Computed values

Compound & Space group & Case & Theory & Remark & Result \\
\hline
K2SnO3 & Pnma & - & r²SCAN & - & heat capacity per unit mass at constant volume and 298 K 0.515 J/g·K \\
NiGaCr4Se8 & F-43m & - & r²SCAN & without LO-TO splitting & highest phonon wavenumber at q = 0 (without LO–TO splitting) 298 cm-1 \\
ZnIn2Te3S & P1 & at 300 K & r2SCAN+rVV10 & - & upper cut-off frequency enclosing 50% of the integrated spectral thermal conductivity κ(ω) for 100 nm grains 36 cm-1; upper cut-off frequency enclosing 90% of the integrated spectral thermal conductivity κ(ω) for 100 nm grains 63 cm-1 \\
SrCa₃Ge₂ & Pmc2₁, #26 & - & r2SCAN + SOC & The undoped crystal's own electrons and holes change the coefficient by 10 μV/K or more up to 10¹⁸ per cm³ at 600 K and up to 10¹⁹ at 900 K, and the second set's often at heavier doping and lower temperature too. Those values, of which some even have their sign reversed, hang on the gap, and on giving electrons and holes the same relaxation time. r2SCAN usually makes a gap too narrow. HSE06 gives these bands a gap of 0.81 eV & intrinsic σ/τ at 600 K 0.0071 ×10¹⁸ per Ω m s; intrinsic σ/τ at 900 K 0.12 ×10¹⁸ per Ω m s \\